trigonal yttrium scandate (P3m1), same cell size and shape as LaScO₃ / PBEsol / theoretical band gap 3.33 eV [experimental value: YScO3 (amorphous): band gap 6.0 eV (film)]